{"formula": "clean Si(001)-(2×1) surface", "case": "reaction SiH3CH3(g) → SiH2CH3* + H* (dissociative adsorption) at neighbouring atoms of two dimers in one row (bare Si and bare Si), 2.36 nm² cell", "xc": "r2SCAN+rVV10", "remark": "a state with two lone dangling bonds may have a lower, spin-polarized form", "r(Si-Si), bond formed, in the product geometry [Å]": 2.34, "new H-Si bond length in the product [Å]": 1.49}